r2SCAN run on Sr2AuAl6Si4 (space group R-3m) finished: principal EFG component V_zz at the Au site = -6.94 ×10²¹ V/m², asymmetry parameter of the electric field gradient at Au = 0.00
r2SCAN run on Au₂NiPd₆ (space group #69) finished: principal EFG component V_zz at the Ni site = 2.43 ×10²¹ V/m², asymmetry parameter of the electric field gradient at Ni = 0.37, absolute value of the nuclear quadrupole coupling constant of nickel = 9.50 MHz, highest Ni NQR frequency = 4.86 MHz, principal EFG component V_zz at the Au site = -4.36 ×10²¹ V/m², asymmetry parameter of the electric field gradient at Au = 0.10
r2SCAN run on YIrAl (space group Pbcm) finished: principal EFG component V_zz at the Ir site = 19.5 ×10²¹ V/m², asymmetry parameter of the electric field gradient at Ir = 0.54, absolute value of the nuclear quadrupole coupling constant of iridium = 385 MHz, highest Ir NQR frequency = 201 MHz
r2SCAN run on Y6AuSe5 (space group C2/m) finished: principal EFG component V_zz at the Au site = 3.93 ×10²¹ V/m², asymmetry parameter of the electric field gradient at Au = 0.46, absolute value of the nuclear quadrupole coupling constant of gold = 52.0 MHz, highest Au NQR frequency = 26.9 MHz
r2SCAN run on IrLi₂PdSc₂Sn₂ (space group #115) finished: principal EFG component V_zz at the Ir site = 2.06 ×10²¹ V/m², asymmetry parameter of the electric field gradient at Ir = 0.00
r2SCAN+rVV10 run on BaF₁₂Os₂ (space group #2) finished: principal EFG component V_zz at the Os site = -2.64 ×10²¹ V/m², asymmetry parameter of the electric field gradient at Os = 0.66
r2SCAN run on LaPtY (space group #129) finished: principal EFG component V_zz at the Pt site = 22.3 ×10²¹ V/m², asymmetry parameter of the electric field gradient at Pt = 0.00
r2SCAN+rVV10 run on Hg(IO₃)₂ (mercury(II) iodate) (space group #4) finished: principal EFG component V_zz at the Hg site = -20.4 ×10²¹ V/m², asymmetry parameter of the electric field gradient at Hg = 0.52, absolute value of the nuclear quadrupole coupling constant of mercury = 191 MHz, highest Hg NQR frequency = 99.4 MHz
r2SCAN run on Mg2PtZn (space group Pmmn) finished: principal EFG component V_zz at the Pt site = 6.33 ×10²¹ V/m², asymmetry parameter of the electric field gradient at Pt = 0.28
r2SCAN run on Cs₂F₇Hg₂Rb (space group #139) finished: principal EFG component V_zz at the Hg site = -6.64 ×10²¹ V/m², asymmetry parameter of the electric field gradient at Hg = 0.00, absolute value of the nuclear quadrupole coupling constant of mercury = 62.1 MHz, highest Hg NQR frequency = 31.1 MHz
r2SCAN run on Sc2CoPtGa4 (space group Amm2) finished: principal EFG component V_zz at the Pt site = 14.3 ×10²¹ V/m², asymmetry parameter of the electric field gradient at Pt = 0.15
r2SCAN run on H₄Na₃Pt (space group #63) finished: principal EFG component V_zz at the Pt site = 29.1 ×10²¹ V/m², asymmetry parameter of the electric field gradient at Pt = 0.01